Al2B4N3P3 (space group C222) / DFT (PBEsol) (remark: doubtful: the gap is so narrow that the bands may be inverted) / electron band mass: 0.21 mₑ
KTlTeSe4 (space group Cm), +0.8% biaxial strain in the (001) plane / r2SCAN meta-GGA / E_strain: 0.474 meV atom⁻¹ / mean in-plane stress σ∥ (positive = tensile): 0.302 GPa